Calculated properties

Si, zinc–vacancy pair, charge -1, spin 1/2, about Cs symmetry, nucleus: Si with 4 Si at 2.35 to 2.36 Å, 8.74 Å from the atom with the most spin, mean of 2 alike by HSE06 hybrid DFT => ∫(ρ↑ − ρ↓) dV over the atom's Voronoi cell 0.019 electrons, spin-up minus spin-down s occupation in the atom's PAW sphere 0.001 electrons, spin-up minus spin-down p occupation in the atom's PAW sphere 0.008 electrons